Crystal, Case, Functional, Remark, Electronic contribution to the reaction energy [eV], Reaction free energy at 200 °C with each gas at 1 bar [eV], Reaction free energy at 300 °C with each gas at 1 bar [eV], Reaction free energy at 400 °C with each gas at 1 bar [eV]
reaction 2 Al(CH3CH(CH2)CH3)3(g) + Cu(acac)2(g) → CuAl2(s) + 3/2 CH3CHCHC(CH3)O(g) + 6 CH3C(CH2)CH3(g) + 5/2 CO(g) + 4 H2(g), acac: acetylacetonate, r2SCAN+rVV10//rev-vdW-DF2, "this method missed its lab check, putting depositions too far uphill", 7.92, -1.27, -2.91, -4.55
the reaction Rh(EtCp)(chd)(g) + 13 HCOOH(g) → Rh(s) + 26 CO(g) + 43/2 H2(g), "chd: 1,3-cyclohexadiene", optB88-vdW//rev-vdW-DF2, "this method missed its lab check, putting depositions too far uphill", 29.93, 2.05, -2.59, -7.27
the reaction Pt(CH2CHCH2)2(g) + 6 (CH3)2NNH2(g) → Pt(s) + 6 CH3NCH2(g) + 6 HCN(g) + 11 H2(g), -, rev-vdW-DF2, "this method missed its lab check, putting depositions too far uphill", 9.96, -4.01, -6.29, -8.60
reaction MoCp(CO)2(NO)(g) + 21/4 O2(g) → Mo(s) + 4 CO2(g) + 3 CO(g) + 1/2 N2(g) + 5/2 H2O(g), -, r2SCAN+rVV10//rev-vdW-DF2, "this method missed its lab check, putting depositions too far uphill", -20.02, -22.56, -23.07, -23.59
reaction Hf(N(CH3)2)4(g) + SiH3CH3(g) → HfSi(s) + 4 CH3NCH2(g) + 3 H2(g) + CH4(g), -, r2SCAN+rVV10//rev-vdW-DF2, "this method missed its lab check, putting depositions too far uphill", 5.15, 0.74, -0.05, -0.83
reaction Co(iPr-amd)2(g) + CH3CH(CH3)OH(g) → Co(s) + 2 HiPr-amd(g) + CH3C(CH3)O(g), "HiPr-amd: N,N'-diisopropylacetamidine, iPr-amd: N,N'-diisopropylacetamidinate", optB88-vdW//rev-vdW-DF2, "this method missed its lab check, putting depositions too far uphill", -0.94, -2.02, -2.23, -2.45
reaction Ir(hfac)(CO)2(g) + 5/2 H2(g) + 5 O2(g) → Ir(s) + 7 CO2(g) + 6 HF(g), hfac: hexafluoroacetylacetonate, rev-vdW-DF2, "this method missed its lab check, putting depositions too far uphill", -24.54, -27.31, -27.96, -28.60
reaction CoCp(CO)2(g) + 2 SiH3CH3(g) → CoSi2(s) + CpH(g) + 2 CO(g) + 3/2 H2(g) + 2 CH4(g), -, RPBE//rev-vdW-DF2, "this method missed its lab check, putting depositions too far uphill", -0.42, -2.39, -2.80, -3.20